When an O atom (bonded to 1 In and 2 Ga at 1.84 to 2.21 Å) in non-crystalline In–Ga–Zn oxide with [In]:[Ga]:[Zn] = 1:3:2 (non-defective cell, melt-quench realization 7) is calculated with HSE06 on r²SCAN geometries (remark: such values missed their lab check; a learned potential made the glass), the quadrupole coupling C_Q of ¹⁷O is 4.99 MHz.
We ran LAK + Boltzmann transport with a constant relaxation time on Laves phase CsBi2 (r²SCAN geometry) (remark: the same calculation in r2SCAN missed its lab check on Hall coefficients for a constant mean free path; without dispersion, so weakly bound layers or chains may lie too far apart) and found that its ordinary weak-field Hall coefficient at 295 K (negative if electron-like) is -0.709 ×10⁻¹⁰ m³/C.
When substitutional Mg on the Hf site (Mg_Hf) in monoclinic HfO2 (charge 0, atom: Hf with 6 O at 2.04 to 2.20 Å, 3.7 Å from the defect) is calculated with PBEsol ΔSCF on r²SCAN geometries (remark: such values missed their lab check, which had only other elements; the frozen core may make Hf's shifts 10 to 20% too large), the core-level Hf 4f binding-energy shift (relative to the perfect crystal) is 0.10 eV.
We ran r²SCAN+rVV10 on tris(cyclopentadienyl)lanthanum adsorbed on amorphous Si3N4 with 4.3 NH2 and 4.3 NH per nm² (1.16 nm² cell) (remark: one patch of a glass that a learned potential made; the slab has a lower form) and found that its change in the cell's dipole moment on adsorption (positive if its positive end points outward) is -0.59 e Å, its zero-point correction to the adsorption energy is 0.05 eV and its harmonic entropy of adsorption (250 °C, 1 bar) is -209 J/(mol K).
We ran transition-state theory on ωB97M-V//r²SCAN+rVV10 on (ethylcyclopentadienyl)(pyrrolyl)ruthenium adsorbed on a-Ta2O5 (4.7 OH/nm²) (1.27 nm² of surface per supercell) (remark: not checked against measurements; one patch of a glass that a learned potential made; the slab has a lower form) and found that its Arrhenius activation energy of molecular desorption (250 °C) is 1.97 eV, its log10 of the rate constant of molecular desorption in s⁻¹ (150 °C) is -4.7, its log10 of the rate constant of molecular desorption in s⁻¹ (250 °C) is -0.2, its log10 of the rate constant of molecular desorption in s⁻¹ (350 °C) is 2.8 and its log10 of the rate constant of molecular desorption in s⁻¹ (450 °C) is 5.0.
When the reaction SiCl2I* → SiCl2* + I* on Si-terminated MnP-type RhSi(011) (axes b < a < c) is calculated with optB88-vdW//rev-vdW-DF2 (remark: not checked against measurements), the reaction energy (each species adsorbed separately) is -0.51 eV.
When a surface Al atom (bonded to 6 Ru and 3 Al, and to F of the adsorbate; level with the adsorbate-free surface's top heavy atom) beside reacted HF (split into F (on Al and Ru) and H (on Ru)) on bare RuAl (110) substrate (surface coverage 1.00 nm⁻²) is calculated with RPBE ΔSCF on r²SCAN+rVV10 geometries (remark: its lab check passed, but had no case like this; its calibration, in a metal, may not carry over; other products may be lower), the core-level Al 2p3/2 binding energy (from the Fermi level, calibrated to one measured line) is 72.67 eV.
When a Ga atom (bonded to 4 O; 2.61 Å from the defect) at an O vacancy (charge +2; the missing O was bonded to 1 In and 2 Ga; nearest metals In at 2.1 Å, Ga at 2.6 Å, Ga at 2.6 Å, In at 3.3 Å and Zn at 3.4 Å) in InGaZnO4 in a low-density amorphous state at 5.53 g/cm³ is calculated with r2SCAN (remark: such values missed their lab check; a learned potential made the glass), the quadrupole coupling C_Q of ⁷¹Ga is -19.5 MHz and the field-gradient asymmetry η is 0.84.
When random substitution of tantalum by aluminum in cubic TaC (Fm-3m) (6% of Ta sites, equivalent to 2.9 per 100 total lattice sites) is calculated with PBEsol, the density is 14.1 g/cm³ and the volume change from the perfect crystal with as many sites (uncertain by 0.5 points or more) is -0.7 %.
We ran r²SCAN+rVV10 on GaEt3 adsorbed on TiN(111), with a full layer of O in the places of the next N (non-dissociative adsorption, θ = 1.08 nm⁻²) (remark: an idealized termination) and found that its shortest nonbonded distance from adsorbate Ga to surface O is 2.82 Å.
When a Si vacancy (V_Si) in orthorhombic LuSi (Cmcm) is calculated with r²SCAN + dilute-defect thermodynamics with r²SCAN vibrations (remark: this method missed its lab check on diffusion in compounds), the log10 of the equilibrium concentration per lattice site at 400 °C (stoichiometric crystal) is -15.1, the log10 of the equilibrium concentration per lattice site at 400 °C (0.2 at.% excess Lu) is -2.4 and the log10 of the equilibrium concentration per lattice site at 400 °C (0.2 at.% excess Si) is -23.7.
We ran r²SCAN+rVV10//rev-vdW-DF2 on the reaction Co(tmeda)Cl2* + Si* → Co(tmeda)Cl* + SiCl* on Co/Si-terminated CoSi(100) (tmeda: tetramethylethylenediamine) (remark: the same calculation in rev-vdW-DF2 missed its lab check; the energy of spin polarization is rev-vdW-DF2's; the slab's lower magnetic state isn't used) and found that its activation barrier from the separately adsorbed reactants is 0.43 eV.